First-principles data

## TlLa(SeO3)2 [C2/c]
r²SCAN shifted to the HSE06 gap results
RI at 589 nm (25° from the c axis): 1.88
RI at 589 nm (vibration direction 42° from a): 1.99
n (E ∥ b, λ = 589 nm): 2.02

## silver aluminum titanium sulfide Ag2AlTi2S6 [C2/m, no. 12]
DFT (r2SCAN) results
S 3p-band center vs. VBM (occupied states): -3.42 eV

## trirutile-type lithium hexafluorotitanate
DFT (r2SCAN) results
electron effective mass along [001]: 33 m_0

## rubidium neptunium sulfide RbNpS2 [P63/mmc, no. 194]
r²SCAN+rVV10 results
rubidium electric field gradient (Vzz): -6.21 ×10²¹ V/m²
rubidium electric field gradient (EFG) asymmetry parameter: 0.03
magnitude of e²qQ/h at the Rb site: 20.0 MHz
highest-frequency Rb NQR line: 10.0 MHz
sulfur electric field gradient (Vzz): -0.179 ×10²¹ V/m²
sulfur electric field gradient (EFG) asymmetry parameter: 0.15

## intermetallic NiRhPd2 [Cm, no. 8]
DFT (r2SCAN) results
volume scaling exponent of the magnetic moment: 0.92
bulk modulus: 197 GPa

## cobalt aluminum bromide CoAl2Br8 [C2/m, no. 12]
r²SCAN+U+rVV10 results
hole effective mass at 25° from the c axis: 4.3 m_0
hole effective mass along [010]: 5.3 m_0
hole mass mh at 2 degrees from [101]: 11 m_0

## cobalt beryllium germanide Co2BeGe [Fm-3m, no. 225]
DFT (r2SCAN) results
Re εr at 633 nm wavelength: 1.6
Im(ε) at 633 nm: 18

## NiSnTeO6 [P-31c, no. 163]
r²SCAN+U results
nickel electric field gradient (Vzz): -0.088 ×10²¹ V/m²
nickel electric field gradient (EFG) asymmetry parameter: 0.00
magnitude of e²qQ/h at the Ni site: 0.345 MHz
highest-frequency Ni NQR line: 0.172 MHz
tin electric field gradient (Vzz): -0.60 ×10²¹ V/m²
tin electric field gradient (EFG) asymmetry parameter: 0.00